Calculated properties

## TaNb₅InBi (space group Pmm2, no. 25)
PBEsol results
bulk modulus K: 171 GPa